DFT results

We ran r2SCAN on r2SCAN+rVV10 geometries on reacted hexafluorobutadiene (rearranged) on clean (101) face of TiO2 in the anatase structure (adsorbed at a surface density of 0.86 × 10¹⁴ per cm²) (remark: other products may be lower) and found that its ΔE_vac (adsorbate-covered minus adsorbate-free surface) is -0.23 eV.

We ran r2SCAN on r2SCAN+rVV10 geometries on intact adsorbed ethylene glycol on α-cristobalite SiO2(101) with 4.9 single silanols per nm² (coverage 0.61 per nm²) and found that its ΔE_vac (adsorbate-covered minus adsorbate-free surface) is -0.50 eV.

We ran r2SCAN on r2SCAN+rVV10 geometries on the adsorbed product of the step O-H* + O-Ta(NMe2)4* → (O)2Ta(NMe2)3* + HNMe2 (earlier: Ta(NMe2)5 binds at O-H and loses NMe2 as HNMe2) on hydroxyl-terminated hexagonal La2O3(0001) with a surface OH density of 10.0 nm⁻² (adsorbed at a surface density of 0.83 × 10¹⁴ per cm²) (remark: one of several forms of this termination; the surface is metastable, as it has a lower form; the product may have lower forms) and found that its ΔE_vac (adsorbate-covered minus adsorbate-free surface) is 0.79 eV.

When reacted HF (split into F (on Hf) and H (on Cl)) on monoclinic HfO2(-111) chlorinated to 2.3 terminal and 6.9 bridging Cl per nm² (adsorbed at a surface density of 0.76 × 10¹⁴ per cm²) is calculated with r2SCAN on r2SCAN+rVV10 geometries (remark: other products may be lower), the ΔE_vac (adsorbate-covered minus adsorbate-free surface) is -0.04 eV.

We ran r2SCAN on r2SCAN+rVV10 geometries on intact adsorbed RuO4 on clean InP(110) surface (adsorbed at a surface density of 0.68 × 10¹⁴ per cm²) (remark: partly dissociated, with a bond stretched by over 18%; at best metastable, as a reacted form is lower) and found that its ΔE_vac (adsorbate-covered minus adsorbate-free surface) is 0.41 eV.

When the adsorbed product of the step Ge-H* + Si2Cl6 → Ge-Si(SiCl3)Cl2* + HCl (SiCl3 = trichlorosilyl) on Ge(100)-(2×1):H with H–Ge–Ge–H dimers (adsorbed at a surface density of 0.78 × 10¹⁴ per cm²) is calculated with r2SCAN on r2SCAN+rVV10 geometries (remark: the product may have lower forms), the ΔE_vac (adsorbate-covered minus adsorbate-free surface) is 0.26 eV.

When the adsorbed product of the step N-H* + GaMe3 → N-GaMe2* + CH4 on GaN(10-10) with one NH2 on each surface Ga atom and one H on each surface N atom (adsorbed at a surface density of 1.01 × 10¹⁴ per cm²) is calculated with r2SCAN on r2SCAN+rVV10 geometries (remark: the product may have lower forms), the ΔE_vac (adsorbate-covered minus adsorbate-free surface) is 0.09 eV.

When intact adsorbed butanal on hydroxylated m-ZrO2(-111) slab with 4.5 bridge-bonded OH per nm² of surface (adsorbed at a surface density of 0.75 × 10¹⁴ per cm²) is calculated with r2SCAN on r2SCAN+rVV10 geometries (remark: a bond of the surface opens), the ΔE_vac (adsorbate-covered minus adsorbate-free surface) is -0.19 eV.

We ran r2SCAN on r2SCAN+rVV10 geometries on reacted TiI4 (split into ClI3Ti (with Cl from the slab, with no bond to the surface) and I (on Si)) on Si(100)-(2×1), with one Cl on each dimer atom (coverage 0.85 per nm²) (remark: other products may be lower) and found that its ΔE_vac (adsorbate-covered minus adsorbate-free surface) is -0.15 eV.

When the adsorbed product of the step O-H* + W(NtBu)2(NMe2)2 → O-W(NtBu)2(NMe2)* + HNMe2 on hydroxylated α-Al2O3(0001), with 15.3 bridging OH per nm² (coverage 0.73 per nm²) is calculated with r2SCAN on r2SCAN+rVV10 geometries (remark: the product may have lower forms), the ΔE_vac (adsorbate-covered minus adsorbate-free surface) is 0.49 eV.